## triclinic BiMnO(AsO4) (P-1), (11-1)-oriented surface
r2SCAN+U results
surface energy: 0.6 J/m²

## triclinic Mn4Al11
r2SCAN+DMFT at 600 K with a fixed double counting results
daylight transmittance of a metal's 10 nm film by DMFT: 18 %
paramagnet's gap in DMFT's optics: 0.0 eV
weight of the conductivity under 0.5 eV by DMFT, as a share of the bands': 110 %
absorption coefficient at 5000 nm by DMFT: 10.3 per μm
reflectance at 5000 nm by DMFT: 64 %
solar absorptance of a flat surface by DMFT: 48.1 %

## orthorhombic HfNbB4 (Immm)
derived from Eliashberg theory (on r2SCAN's linear response, with PBEsol's spin-orbit correction) results
thermodynamic critical field at 0 K: 6 mT

## BaZrTe3 (Pnma), (100) surface
r²SCAN results
remark: perhaps lowered by a distortion
surface energy: 0.4 J/m²

## monoclinic Cd2Ge2AsP3 (C2)
r²SCAN results
lattice thermal conductivity in its best direction at 300 K by the Boltzmann equation in r2SCAN: 11.22 W/(m K)

## monoclinic LaTaO4
r²SCAN results
shear modulus: 60 GPa
Young's modulus: 157 GPa

## orthorhombic ScPd2 (Fddd)
r²SCAN results
net moment: 0.0 μB per atom

## orthorhombic Bi3GeS6 (Cmc2_1)
r2SCAN+rVV10 results
energy of formation: -0.3 eV per atom